DFT results

## Cd$_{2}$InSbO$_{6}$ (#146)
PBEsol results
lowest zone-center optical phonon frequency (negative if imaginary): 92.13 cm^-1

## Ge$_{5}$C$_{3}$ (#215)
LDA results
lowest zone-center optical phonon frequency (negative if imaginary): 138.2 cm^-1

## VMoF6 (R-3)
PET-OMat-S (machine-learned potential) results
lowest zone-center optical phonon frequency (negative if imaginary): 101.1 cm^-1

## C$_{8}$H$_{4}$Cl$_{2}$N$_{2}$ (#15), under 2 GPa
r2SCAN+D3(BJ) results
lowest zone-center optical phonon frequency (negative if imaginary): 51.63 cm^-1